Calculated properties

Ti₂CSn MAX phase in P6₃/mmc, #194, neutral titanium interstitial, 32 atoms per supercell, pure elements as reference | PBEsol (remark: doubtful: it includes the strain energy of another functional's geometry) | defect formation energy 5.5 eV
FeB-type TiSi, neutral interstitial hydrogen, 32-atom cell, Si-rich growth conditions | PW91 (remark: doubtful: it includes the strain energy of another functional's geometry) | defect formation energy 0.2 eV
SnMgO₂ in P2₁/m, #11, neutral tin interstitial, 32 atoms per supercell, pure elements as reference | PBEsol | defect formation energy 2.4 eV
Si2SnGe in P-4m2, neutral Li interstitial, 32-atom cell, from the pure elements | PBE | defect formation energy 0.1 eV
Fe₇Ni in Cmmm, #65, neutral nickel vacancy, 32-atom cell, Ni-rich growth conditions | PBEsol | defect formation energy 2.0 eV
AlB₅N₃P₃ in Cm, #8, neutral nitrogen-on-phosphorus antisite defect (site 2 of 3), 36 atoms per supercell, pure elements as reference | PBE+D3(BJ) | defect formation energy -0.8 eV
ordered InP₀.₂₅As₀.₇₅ in Pmm2, #25, neutral indium interstitial, 32 atoms per supercell, pure elements as reference | PBE (remark: doubtful: it includes the strain energy of another functional's geometry) | defect formation energy 3.5 eV
WNi in P4/mmm, #123, neutral tungsten vacancy, 32-atom cell, W-rich growth conditions | rev-vdW-DF2 (remark: doubtful: it includes the strain energy of another functional's geometry) | defect formation energy 1.7 eV
HfNbTi₂O₈ in Cmm2, #35, neutral oxygen vacancy (site 1 of 4), 24 atoms per supercell, pure elements as reference | vdW-DF-C09 (remark: doubtful: it includes the strain energy of another functional's geometry) | defect formation energy 6.9 eV
ordered WGe₀.₅Si₁.₅ in Amm2, #38, neutral germanium-on-silicon antisite defect (next to 3 Ge, 2 Si and 5 W), 36 atoms per supercell, pure elements as reference | rVV10 (remark: doubtful: it includes the strain energy of another functional's geometry) | defect formation energy 0.8 eV
TiMoN₂ in P3̄m1, #164, neutral titanium vacancy, 36 atoms per supercell, pure elements as reference | PBEsol | defect formation energy 4.3 eV
MgCd₃Zn₄O₈ in P3m1, #156, neutral magnesium-on-zinc antisite defect (site 2 of 2), 32 atoms per supercell, pure elements as reference | PET-OMat-S+D3(BJ) (machine-learned potential) | defect formation energy -2.5 eV
Mg₅ZnO₆ in Cmmm, #65, neutral magnesium vacancy (site 2 of 3), 24 atoms per supercell, pure elements as reference | PBEsol | defect formation energy 8.2 eV
WTiMo2Te8 in P3m1, neutral Te vacancy (site 8 of 8), 36-atom cell, from the pure elements | PET-OMAD-S (machine-learned potential) (remark: doubtful: it includes the strain energy of another functional's geometry) | defect formation energy 2.4 eV
WMo₂Si₆ in C222, #21, neutral molybdenum vacancy, 36 atoms per supercell, pure elements as reference | rSCAN (remark: doubtful: it includes the strain energy of another functional's geometry) | defect formation energy 3.1 eV
Cd₃BeS₂Se₂ in Cmm2, #35, neutral interstitial fluorine, 32 atoms per supercell, pure elements as reference | r2SCAN | defect formation energy -1.9 eV